Computed values

1. amorphous HfO2 with 6.7 OH/nm², reaction C8H18O3P* + H2O → OctPO3H2 + OH* at a full inhibitor layer of octylphosphonic acid (bound by OctPO3H2 + OH* → PC8H17O3* + H* + H2O; 5.0 per nm²), lateral cell area: 1.19 nm²: r²SCAN+rVV10 (remark: this method missed its lab check on layers' densities and losses; one patch of a glass that a learned potential made; other bonds change too) reaction energy (from the separated reactants to the adsorbed products) 0.28 eV, reaction energy (from the separated reactants to the separated products) 1.63 eV, desorption energy of the gaseous product 1.35 eV